compound & space group & system & theory & remark & result \\
\hline
4H-SiC(0001) surface with each outermost Si atom capped by a single H & - & aniline adsorbed, simulation cell cross-section 0.98 nm² & ωB97M-V//r²SCAN+rVV10 & not checked against measurements; on the hexagonally stacked one of this polytype's two terraces & energy of molecular adsorption, with negative values meaning bound -0.57 eV \\
adsorbed TaBr3 on Si-terminated TaSi2(10-12) & - & - & rev-vdW-DF2 & this method missed its lab check; the surface itself rearranges & binding energy to the surface (negative if bound) -4.66 eV; formation energy with Ta(s), HBr(g) and H2(g) as reference states -4.51 eV \\
amorphous SiO2 with 4.1 OH per nm² & - & reaction [C4H12NSi]* + Ru(chd)(CO)3 → [C4H12NSi]Ru(chd)(CO)2* + CO (Ru(chd)(CO)3 = tricarbonyl(1,3-cyclohexadiene)ruthenium) at a full inhibitor layer of bis(dimethylamino)dimethylsilane (bound by SiMe2(NMe2)2 + H* → SiC4H12N* + C2H7N; 2.1 per nm²), less one molecule per cell,, 1.45 nm² cell & r²SCAN+rVV10 & an unconfirmed saddle; one patch of a glass that a learned potential made; the reference layer relaxed to a lower form; the slab has a lower form & Ru–N distance between the reacting atoms in the transition state 3.09 Å; Ru–C distance between the reacting atoms in the transition state 2.90 Å \\
V8O & P4_2/mnm & - & r²SCAN+rVV10//rev-vdW-DF2 & not checked against measurements; open d shells are described poorly without a U & formation enthalpy -0.6 eV/atom \\